Simulation summary

formula, system, functional, remark, Arrhenius activation energy referenced to the adsorbed state at 250 °C [eV], log10 of the rate constant from the adsorbed state in s⁻¹ at 250 °C, decadic logarithm of the reaction probability per incident molecule at 250 °C
amorphous Ta₂O₅ film surface with an areal OH density of 4.7/nm², "reaction [C4H9O3P]H* + Hf(NMe2)4 → [C4H9O3P]Hf(NMe2)3* + HNMe2 (Hf(NMe2)4 = tetrakis(dimethylamido)hafnium) at a full inhibitor layer of butylphosphonic acid (bound by BuPO3H2 + OH* → PC4H10O3* + H2O; 4.7 per nm²), 1.27 nm² cell, gas at 10 Pa", transition-state theory on optB88-vdW//r²SCAN+rVV10, not checked against measurements; an unconfirmed saddle; one patch of a glass that a learned potential made; the slab has a lower form; with estimated vibrations, 0.98, 1.4, -10.5